Computed values

When orthorhombic TlCeCuSe3 (Cmcm) is calculated with r2SCAN+rVV10 shifted to the HSE06 gap, the calculated onset above band gap is 0.21 eV, the onset of direct absorption at 10 per μm is 1.89 eV, the direct absorption at 589 nm is 22 per μm and the efficiency of an ideal solar cell 0.5 μm thick by direct absorption is 26.5 %.
We ran r2SCAN+rVV10 shifted to the HSE06 gap on monoclinic Au2In2Se3S (C2) and found that its calculated onset above band gap is 0.21 eV, its onset of direct absorption at 10 per μm is 2.69 eV, its direct absorption at 589 nm is 0.00 per μm and its efficiency of an ideal solar cell 0.5 μm thick by direct absorption is 15.8 %.
We ran r2SCAN+rVV10 shifted to the HSE06 gap on rhombohedral PtBr3 (R-3) and found that its calculated onset above band gap is 0.01 eV, its onset of direct absorption at 10 per μm is 1.83 eV, its direct absorption at 589 nm is 28 per μm and its efficiency of an ideal solar cell 0.5 μm thick by direct absorption is 27.4 %.
When orthorhombic MoTe2 (Cmce) is calculated with r2SCAN+rVV10 shifted to the HSE06 gap, the calculated onset above band gap is 0.11 eV, the onset of direct absorption at 10 per μm is 1.51 eV, the direct absorption at 589 nm is 33 per μm and the efficiency of an ideal solar cell 0.5 μm thick by direct absorption is 29.3 %.
When orthorhombic KLiU2S4 (Cmcm) is calculated with r2SCAN shifted to the HSE06 gap, the calculated onset above band gap is 0.00 eV, the onset of direct absorption at 10 per μm is 1.19 eV, the direct absorption at 589 nm is 18 per μm and the efficiency of an ideal solar cell 0.5 μm thick by direct absorption is 22.9 %.
When tetragonal LuNpO4 (P4/mmm) is calculated with r2SCAN shifted to the HSE06 gap, the calculated onset above band gap is 0.62 eV, the onset of direct absorption at 10 per μm is 2.92 eV, the direct absorption at 589 nm is 0.00 per μm and the efficiency of an ideal solar cell 0.5 μm thick by direct absorption is 6.9 %.
When tetragonal CeThN2Te (I4mm) is calculated with r2SCAN shifted to the HSE06 gap, the calculated onset above band gap is 0.10 eV, the onset of direct absorption at 10 per μm is 1.95 eV, the direct absorption at 589 nm is 16 per μm and the efficiency of an ideal solar cell 0.5 μm thick by direct absorption is 27.1 %.
We ran r2SCAN shifted to the HSE06 gap on Pt3TeO8 (P63mc) and found that its calculated onset above band gap is 0.26 eV, its onset of direct absorption at 10 per μm is 2.37 eV, its direct absorption at 589 nm is 2.4 per μm and its efficiency of an ideal solar cell 0.5 μm thick by direct absorption is 23.4 %.
We ran r2SCAN+U shifted to the HSE06 gap on Sr2MnMoO6 (C2/c) and found that its calculated onset above band gap is 0.40 eV, its onset of direct absorption at 10 per μm is 2.10 eV, its direct absorption at 589 nm is 10 per μm and its efficiency of an ideal solar cell 0.5 μm thick by direct absorption is 17.2 %.
When monoclinic CsLiMoBr6 (C2) is calculated with r2SCAN+U+rVV10 shifted to the HSE06 gap, the calculated onset above band gap is 0.11 eV, the onset of direct absorption at 10 per μm is 2.47 eV, the direct absorption at 589 nm is 2.5 per μm and the efficiency of an ideal solar cell 0.5 μm thick by direct absorption is 29.3 %.
We ran r2SCAN shifted to the HSE06 gap on orthorhombic PdO2 (Pnnm) and found that its calculated onset above band gap is 0.47 eV, its onset of direct absorption at 10 per μm is 2.00 eV, its direct absorption at 589 nm is 28 per μm and its efficiency of an ideal solar cell 0.5 μm thick by direct absorption is 17.6 %.
When monoclinic Li4ZnMnO6 (C2) is calculated with r2SCAN+U shifted to the HSE06 gap, the calculated onset above band gap is 0.24 eV, the onset of direct absorption at 10 per μm is 1.39 eV, the direct absorption at 589 nm is 65 per μm and the efficiency of an ideal solar cell 0.5 μm thick by direct absorption is 25.8 %.
We ran r2SCAN+rVV10 shifted to the HSE06 gap on InGaAlSb3 (Imm2) and found that its calculated onset above band gap is 0.12 eV, its onset of direct absorption at 10 per μm is 1.96 eV, its direct absorption at 589 nm is 20 per μm and its efficiency of an ideal solar cell 0.5 μm thick by direct absorption is 27.2 %.
When orthorhombic K2MgBeAs2 (Ibam) is calculated with r2SCAN shifted to the HSE06 gap, the calculated onset above band gap is 0.10 eV, the onset of direct absorption at 10 per μm is 2.95 eV, the direct absorption at 589 nm is 1.0 per μm and the efficiency of an ideal solar cell 0.5 μm thick by direct absorption is 18.9 %.
We ran r2SCAN shifted to the HSE06 gap + spin-orbit coupling on monoclinic NaSbI4 (C2/m) and found that its calculated onset above band gap is 0.17 eV, its onset of direct absorption at 10 per μm is 2.31 eV, its direct absorption at 589 nm is 3.6 per μm and its efficiency of an ideal solar cell 0.5 μm thick by direct absorption is 22.5 %.
We ran r2SCAN+U shifted to the HSE06 gap on KTlWF6 (P-31c) and found that its calculated onset above band gap is 1.27 eV, its onset of direct absorption at 10 per μm is 5.79 eV, its direct absorption at 589 nm is 0.19 per μm and its efficiency of an ideal solar cell 0.5 μm thick by direct absorption is 2.6 %.